## SrSn4 (space group Cmcm), (110) surface, 4.6 Å film
r2SCAN+SOC results
E_vac − EF: 3.49 eV

## A15 AlMo3, aluminum-site chromium, 1 in every 8 substituted
r2SCAN results
DOS near EF (about ±0.4 eV): 0.509 states/eV per atom
DOS spin polarization near EF: 14.35 %
net spin magnetic moment per cell: 2.474 μB
highest spin moment of any atom: 2.485 μB

## PtMo2C (space group P-3m1, no. 164)
HSE12s results
DOS near EF (about ±0.2 eV): 0.568 states/eV per atom
average electron speed at the Fermi level: 5.152 10⁵ m/s

## (100) AlNi7 surface (space group I4/mmm, no. 139), film thickness 5.2 Å
HSE06 results
remark: doubtful: it includes the strain energy of another functional's geometry
surface formation energy: 1.75 J m⁻²

## Cu8Ag (space group R-3, no. 148)
PBEsol results
frequency of the lowest Γ-point optical mode (negative values denote imaginary frequencies): 90.24 1/cm

## TiGeN2O (space group Cc)
HISS results
theoretical minimum vertical band gap: 4.671 eV

## (10-10) Sn2Ga3FeSc3 surface (space group P-62m, no. 189), film thickness 18.0 Å
HSE06 results
DOS near EF (about ±0.2 eV): 0.255 states/eV per atom

## Al5RhTi (space group P4/mmm, no. 123), neutral vacancy on the rhodium sublattice, 28-atom supercell, referenced to the pure elements
r2SCAN+rVV10 results
remark: doubtful: it includes the strain energy of another functional's geometry
formation energy: 3.33 eV